compound & case & functional & remark & result \\
\hline
the gas-phase silylation WOF4 + SiHCl3 → WO(SiCl3)F3 + HF & - & PBE0-D3(BJ)//ωB97X-D3(BJ) & not checked against measurements & reaction enthalpy at 298 K 120.6 kJ/mol \\
Ir(111) with no preadsorbed species & band of the symmetric Ir-N stretch of N bonded to two C and two Ir (mixed with the skeletal bend at Si bonded to three C and Ir; one mode per cell) at the reacting site before the step SiMe3* → SiMe2* + Me* (earlier: SiMe3(NMe2) dissociates at its bond to NMe2), cell area 1.0 nm² & r²SCAN+rVV10 & not checked against measurements & infrared intensity (per cell, field normal to the surface) 4.5 km/mol \\
a-SiO$_2$ (4.1 OH/nm²) & band of the twist of CH2 bonded to two C (mixed with the C-C stretch of CH2 bonded to C and N; rock of CH2 bonded to C and N; the lower in wavenumber of 2 such; one mode per cell) at the reacting site after the step O-H* + SiMe3(NC4H8) → O-SiMe2(NC4H8)* + CH4, cell area 1.5 nm² & r²SCAN+rVV10 & such values missed their lab check in r2SCAN+rVV10; one small patch, and a learned potential made the glass; the product may have lower forms & harmonic wavenumber 920 cm-1 \\
elementary step *Zn(C$_2$H$_5$)$_2$ + *WOF$_4$ → *Zn(C$_2$H$_5$)$_2$F + *WOF$_3$ on the W(110) surface & - & harmonic transition-state theory on rev-vdW-DF2 & this method missed its lab check on barriers; an adsorbate has partly split; only an estimate, as no saddle converged; further bonds break past the saddle & log10 of the backward rate constant in s⁻¹ (300 °C, per site at unit coverages) -11.8 \\
amorphous mixed oxide of indium, gallium and zinc in the atomic proportions 4:2:3 & O atom (neighbours Zn at 1.91 Å (which has 4 O), In at 2.11 Å (5 O), In at 2.14 Å (6 O), Zn at 2.26 Å (5 O)), defect-free quenched configuration #5, spectral broadening 1 eV, measured ZnO peak used as the energy calibration standard & LAK with a full core hole on r²SCAN geometries & such values missed their lab check; a learned potential made the glass & onset of the O K-edge absorption (where the cross-section reaches 0.25 Mb) 531.48 eV; centroid of the O K-edge absorption (over 528 to 548 eV) 538.54 eV; peak energy of the O K-edge absorption (1st of 2 peaks) 534.0 eV; peak energy of the O K-edge absorption (2nd of 2 peaks) 540.3 eV \\
clean InAs (110) facet & reaction GeH4(g) → GeH3* + H* (dissociative adsorption; GeH3 goes to the In atom and H to the As atom) at two bonded surface atoms (bare In and bare As), 1.57 nm² surface cell & RPBE//r²SCAN+rVV10 & r2SCAN+rVV10 missed its lab check on barriers & activation barrier (from the adsorbed state) 1.28 eV; transition-state energy (relative to the separated reactants) 1.39 eV; reverse barrier 0.98 eV; overall barrier (largest rise from any state to a later one) 1.39 eV \\
hydroxylated α-Al$_2$O$_3$(0001) with bridging OH at 15.3 per nm² & one impact of a neutral 25 eV Ar atom, along the surface normal, aiming point 0.1 Å from the uppermost Al atom, trajectory missing H 0.8 Å above the top by 1.63 Å and H 0.8 Å above the top by 1.67 Å, 0 K slab, depth d > 0 below the host's highest atom, d < 0 above it & r²SCAN molecular dynamics & the total energy wasn't well conserved; one trajectory, not a mean & gain in potential energy (at 1.2 fs) -0.04 eV; gain in potential energy (at 7.1 fs) 0.05 eV; gain in potential energy (at 13 fs) 0.98 eV; gain in potential energy (at 19 fs) 4.80 eV; gain in potential energy (at 27 fs) 12.88 eV; gain in potential energy (at 30 fs) 14.31 eV \\
amorphous mixed oxide of indium, gallium and zinc in the atomic proportions 1:4:1 & O atom (neighbours Ga at 1.82 Å (which has 4 O), Ga at 1.93 Å (5 O), In at 2.22 Å (2 O); 3.57 Å from the defect) at an O vacancy holding one H (charge -1; as H on metal; the missing O was bonded to 1 In and 2 Ga; nearest metals Ga at 1.8 Å, Ga at 2.0 Å, In at 2.5 Å, Zn at 3.3 Å and Ga at 3.4 Å) & LAK on r²SCAN geometries & such values missed their lab check; a learned potential made the glass; it may ionize in a larger cell; metals trap two of the electrons, and in HSE06 such forms are almost never as stable as charge +1 & quadrupole coupling C_Q of ¹⁷O 4.61 MHz; field-gradient asymmetry η 0.68 \\